Simulation summary

## ruthenium metal [P63/mmc], gallium atoms randomly occupying ruthenium lattice sites, 3.1 for every 100 atomic sites of the perfect crystal
DFT (PBEsol) results
d_min(Ga–Ga): 2.71 Å
minimum interatomic distance r_min for Ga-Ru pairs: 2.62 Å
d_min(Ru–Ru): 2.57 Å